Measurements on Cr2N (hexagonal, P-31m) find a formation enthalpy of -125.5 kJ/mol, or -0.4336 eV/atom (298 K). According to r2SCAN+rVV10, tetragonal chromium nitride (Cr2N) (space group I41/amd) has a heat of formation of -0.24 eV atom⁻¹. According to DFT (LDA), cubic Zr-Co compound ZrCo5 (space group F-43m) (remark: doubtful: it includes the strain energy of another functional's geometry) has a heat of formation of -0.16 eV atom⁻¹. According to PET-OMat-S (machine-learned potential), tetragonal Sc-Co-Mn compound Sc3CoMn2 (space group P4/mmm) has a heat of formation of -0.07 eV atom⁻¹. At the DFT (r2SCAN) level, SnCd2STe2 (space group C2/m) shows a heat of formation of -0.41 eV atom⁻¹.